First-principles data

Compound  Space group  Method  Remark  top zone-centre optical mode [cm⁻¹]
MnTiF6·6H2O  R-3, no. 148  r2SCAN+U+rVV10  without LO-TO splitting  3657
BaMgVF6  P-31c  r2SCAN+U  without LO-TO splitting  524